First-principles data

CrMoSi2 (P21, monoclinic) ((100)-plane biaxial strain: +1.6%) was studied in DFT (r2SCAN), where its DOS within ~0.2 eV of EF equals 0.861 states/eV per atom, its strain-induced change in total energy equals 9.163 meV/atom and its average in-plane stress (tensile positive) equals 6.513 GPa.